Cu2O(100) with 5.6 bridging OH/nm² (model of native copper oxide), reaction Ru(C6H6)(chd) → Ru(C6H6)* + chd (Ru(C6H6)(chd) = (benzene)(1,3-cyclohexadiene)ruthenium), supercell area of 1.43 nm² by HSE06-D3(BJ)//r²SCAN+rVV10 (remark: not checked against measurements) => ΔE_rxn (separated reactants → separated products) 1.82 eV
amorphous WO3 with 4.1 OH per nm² (a model of tungsten's native oxide), reaction hexyne → C6H9* + H* (by C-H scission; hexyne = 3-hexyne), 1.46 nm² cell, gas at 10 Pa by transition-state theory on r²SCAN+rVV10 (remark: this method missed its lab check on sticking probabilities; a lower path may exist; a spin crossing wasn't calculated; its electronic state is in doubt; one patch of a glass that a learned potential made; with estimated vibrations) => log10 A (s⁻¹), reaction from the adsorbed state, 250 °C 12.2, lg(k/s⁻¹) for the reaction starting from the adsorbed state, 250 °C -5.6